Calculated properties

SnGe4SiN8 [C2/m, no. 12] by PET-OMAD-S (machine-learned potential) → bulk elastic modulus 223 GPa